We ran PBE+U on Eu2Cu3As4 (space group Ibam, #72) and found that its formation energy from the elements is -0.58 eV atom⁻¹.
We ran r²SCAN on TiNbAl6 (space group Cmmm) and found that its formation energy from the elements is -0.46 eV atom⁻¹.
We ran GGA-PBE on cubic strontium tin oxide (space group Pm-3m, #221) and found that its formation energy from the elements is -2.18 eV atom⁻¹.
When Fe2CoNi (space group P4/mmm, #123) is calculated with LDA (remark: doubtful: it includes the strain energy of another functional's geometry), the formation energy from the elements is 0.03 eV atom⁻¹.
When Sc4InB2N7 (space group Cm, #8) is calculated with revTPSS (remark: doubtful: it includes the strain energy of another functional's geometry), the formation energy from the elements is -0.97 eV atom⁻¹.
We ran PET-OMat-S (machine-learned potential) on CsCl-type NbRu and found that its formation energy from the elements is -0.14 eV atom⁻¹.
We ran rev-vdW-DF2 on ZrSi3C2Ge2 (space group P3m1, #156) and found that its formation energy from the elements is 0.11 eV atom⁻¹.
When PdNiSi2 (space group Pmm2, #25) is calculated with GGA-PBE, the formation energy from the elements is -0.44 eV atom⁻¹.
We ran LDA on ordered GaP0.5As0.5 (space group P3m1, #156) (P3m1 ordering, 33% unlike pairs) and found that its formation energy from the elements is -0.34 eV atom⁻¹.
We ran LAK on CdGeS2 (space group I4/mcm, #140) (remark: doubtful: it includes the strain energy of another functional's geometry) and found that its formation energy from the elements is -0.21 eV atom⁻¹.
We ran r²SCAN on Nb2MnCoSb2 (space group R3m, #160) (remark: doubtful: it includes the strain energy of another functional's geometry) and found that its formation energy from the elements is -0.28 eV atom⁻¹.
We ran GGA-PBE on MnFe2CoNi8 (space group Pmm2, #25) and found that its formation energy from the elements is -0.09 eV atom⁻¹.